First-principles data

HSE12 gives the $\mathrm{Ni_{Cr}}$ defect in tetragonal V$_7$Cr [No. 139] (1/4 substitution) a near-Fermi-level density of states (DOS, window half-width ≈ 0.4 eV) of 0.861 states/eV per atom.
GGA-PBEsol predicts that monoclinic AuIn$_8$Bi$_2$(001) [No. 12] (thickness t = 14.5 Å) (remark: doubtful) has a near-Fermi-level density of states (DOS, window half-width ≈ 0.2 eV) of 0.367 states/eV per atom.